| Compound | Space group | System | Method | Remark | Result |
|---|---|---|---|---|---|
| reaction Pt(MeCp)(CH3)3* → Pt(MeCp)(CH3)2* + CH3* on Si-terminated PtSi(011) (axes b < a < c) precovered with 3.8 N(CH3)2 per nm² | - | simulation cell of 1.58 nm² in the surface plane | r2SCAN+rVV10//rev-vdW-DF2 | the same calculation in rev-vdW-DF2 missed its lab check on clean surfaces' barriers; it binds differently on the clean surface | ΔE_a,app (covered − clean), with gas-phase reference states 0.50 eV |
| monoclinic HfO2 | P2_1/c | Mo(Hf), charge +1, spin 1/2, about C1 symmetry, nucleus: Hf with 7 O at 2.04 to 2.23 Å, 3.41 Å from the atom with the most spin | r2SCAN on HSE06 geometries | - | site spin magnetisation (Voronoi-cell integration) 0.006 electrons |
| pristine Ru(0001) | - | reaction Hf(NEtMe)4 → C12H31HfN4* + H* (by C-H scission; Hf(NEtMe)4 = tetrakis(ethylmethylamido)hafnium) at a full inhibitor layer of butanal (bound by butanal → C4H7O* + ½ H2; 3.8 per nm²), 1.57 nm² periodic slab, gas held at 10 Pa | transition-state theory on optB88-vdW//r2SCAN+rVV10 | not checked against measurements; an unconfirmed saddle; the inhibitors move aside, over an unknown barrier; with estimated vibrations | Arrhenius activation energy of the surface reaction starting from the adsorbed state at 250 °C 1.16 eV; decadic logarithm of the rate coefficient in s⁻¹ for reaction out of the adsorbed state at 250 °C -1.5; log10 of the rate constant of the reverse reaction in s⁻¹ at 250 °C 9.4; log10 of the probability of reaction per gas-surface collision at 250 °C -12.9 |
| alpha-Al₂O₃ | R-3c | Bi substituting for Al, electrically neutral, 1x10^20 defects/cc | HSE06 (partly with r2SCAN force constants) + T-matrix and Boltzmann transport | the same calculation in r2SCAN missed its lab check; may not be converged in the phonon mesh | in-plane (⊥ c) lattice thermal conductivity at room temperature 23.0 W/(m K); κ_ph(300 K) along c 24.0 W/(m K) |
| amorphous InGaZnO4 generated with a cooling rate of 270 K/ps | - | O atom (bonded to 2 In and 2 Zn; 1.71 Å from the defect) at an O vacancy (charge +2; the missing O was bonded to 3 In and 1 Zn; nearest metals In at 1.8 Å, Zn at 2.2 Å, In at 2.4 Å, In at 2.6 Å and Zn at 3.3 Å) | HSE06 on r2SCAN geometries | such values missed their lab check; a learned potential made the glass; includes a lasting rearrangement of the glass | ¹⁷O quadrupole coupling C_Q (eQV_zz/h) 3.29 MHz |
| S at the fcc Ir Σ9 (114)[1-10] symmetric tilt GB | - | one solute per 1.25 nm² of GB, occupying the Ir site that is most compressed | r2SCAN | this method missed its lab check | solute segregation energy, referenced to a substitutional site in bulk Ir (negative values favour segregation) -0.71 eV |
| wurtzite Al0.75Sc0.25N co-doped with Zn (2.08% of cation sites) and Si (2.08% of cation sites) | - | no applied stress, one SQS realization with cell contents Al34Sc12SiZnN48, uniformly poled (one domain) | r2SCAN+rVV10 | - | clamped-ion piezoelectric coefficient e33 -0.53 C/m2; ionic contribution to the piezoelectric coefficient e33 2.67 C/m2; C33 (clamped-ion) 392 GPa |
| cubic Y2O3 | Ia-3 | Vac(O), spin magnetic moments of 0 and 1 μB in charge states 0 and -1, respectively | r2SCAN | - | mass-weighted lattice relaxation ΔQ between the 0 and -1 charge states 1.80 amu^½ Å; largest single-atom relaxation between charge states 0 and -1 0.08 angstrom |
| OH-terminated amorphous SiO2 (4.1 OH nm⁻²) | - | N atom (in a molecule with no bond to the surface; bonded to 2 H and C; accepting an H bond from O) of intact adsorbed (3-aminopropyl)triethoxysilane, adsorbed at an areal density of 0.69/nm² | HSE06 ΔSCF on r2SCAN+rVV10 geometries | its lab check passed, but had no case like this; one small patch, and a learned potential made the glass; the surface is metastable, as it has a lower form | binding energy E_b of the nitrogen 1s level with respect to the vacuum level of the surface without adsorbates (calibrated to one measured line) 405.10 eV |
| sinoite (Si2N2O) | - | Vac(O)-N(O) pair, charge state +1, Cs symmetry | r2SCAN | the structure may be metastable in r2SCAN | average distance between the defect N atom and 2 neighboring Si atoms 1.609 angstrom; net spin magnetic moment 0 Bohr magnetons |
| a-In–Ga–Zn–O with cation ratio In:Ga:Zn = 1:3:6 | - | H atom (neighbours Zn at 1.62 Å (which has 3 O), Zn at 1.89 Å (4 O); nearest O at 2.65 and 2.88 Å) at an O vacancy holding one H (charge 0; as H on metal; the missing O was bonded to 2 Ga and 2 Zn; nearest metals Zn at 1.8 Å, Zn at 2.2 Å, Ga at 2.7 Å, Ga at 3.1 Å and Ga at 3.4 Å) | LAK on r2SCAN geometries | not checked against measurements; a learned potential made the glass; this form is never the stable one in HSE06 | one-third of the trace of the ¹H hyperfine tensor 4.2 MHz; principal ¹H hyperfine coupling constant of least magnitude 3.5 MHz; intermediate-magnitude principal value of the ¹H hyperfine tensor 3.6 MHz; largest-magnitude eigenvalue of the ¹H hyperfine matrix 5.6 MHz |
| gas-phase reaction Cu(guan)2 → Cu(guan) + guan | - | guan: N,N'-diisopropyl-2-dimethylamidoguanidinato | PBE0-D3(BJ) | not checked against measurements | BDE_298 291.4 kJ mol⁻¹; ΔS(298 K, 1 bar) for the reaction 219 J/(mol K) |
| one Co atom incorporated in the a-SiC:H network with 42% H | - | averaged over the lowest-energy site in each cell | HSE06 on r2SCAN geometries | not checked against measurements; the glass is a bond-switching model | ε(-/0) − E_v 2.49 eV |
| Au | Fm-3m | calcium replacing gold at the intrinsic stacking fault on the (111) plane | r2SCAN (VASP) | not checked against measurements | segregation energy at the site closest to the fault plane (negative = bound) -0.044 eV |
| free-standing (112)-oriented anatase TiO2 film (I41/amd, 6 cation layers thick) | - | HCl adsorbed on both faces, 1 per 29 Å² on each | LDA on r2SCAN+rVV10 geometries | not checked against measurements | γ_surf (mean of both faces, relative to the crystal and free HCl at 0 K) 0.27 J/m²; energy of adsorption on the initially bare film, per HCl (negative when energetically favoured) -1.485 eV |
| gaseous CH2Br2 | - | name: dibromomethane | ωB97M-V//ωB97X-D3(BJ) | - | positive-ion energy change on relaxing from the neutral's geometry (ion undergoes rearrangement) -0.44 eV |